First-principles data

GdYF6 in P-6
functional: r2SCAN
Y–F nearest-neighbor distance: 2.27 Å
Gd–F nearest-neighbor distance: 2.32 Å

RbNpS2 in R-3m
functional: r2SCAN+rVV10
m_e* (∥ ab): 0.38 mₑ
effective mass of electrons along the crystallographic c axis: 0.70 mₑ

K2MnCl2F2 in I4/mmm
functional: r2SCAN+U
conduction-band effective mass: 0.49 mₑ

C2H6BaN8O4 in C2/c
functional: r2SCAN+rVV10
bulk elastic modulus: 38 GPa